HSE06 hybrid DFT gives Pb5SnTe6 [C2/m, no. 12] (biaxial ε_∥ = +2.25%, (100) plane) a calculated minimum direct band gap of 0.826 eV.

r²SCAN+SOC predicts that PdAuAgIn [I-4m2, no. 119] has a calculated bandgap energy of 0.00 eV.

r2SCAN meta-GGA gives RhCu2In [P4/mmm, no. 123] an e-ph resistivity at room temperature (I ∥ ab) of 7.901 μΩ-cm, a phonon contribution to the c-axis resistivity at room temperature of 14.97 μΩ-cm, an electron-phonon coupling strength λ of 0.184 and an electronic mean free path ℓ at room temperature of 18.60 nm.

DFT-LDA gives MnPd2PtO6 [Cmmm, no. 65] (remark: doubtful: it includes the strain energy of another functional's geometry) a formation energy from the elements of -0.98 eV atom⁻¹.

r²SCANh gives chalcopyrite BeSiN2 (biaxial ε_∥ = +1%, (110) plane) a calculated minimum direct band gap of 4.932 eV.

GGA-PBEsol predicts that Mo2WAl [Fm-3m] (remark: doubtful: two programs disagree under PBEsol) has an electron-phonon coupling strength λ of 0.560.

revTPSS predicts that MgZnAl [P-62m, no. 189] has a V/N of 17.1 Å³/atom.

MACE-MPA-0 (machine-learned potential) gives Ca2Pd2Sn [Immm] a V/N of 23.4 Å³/atom.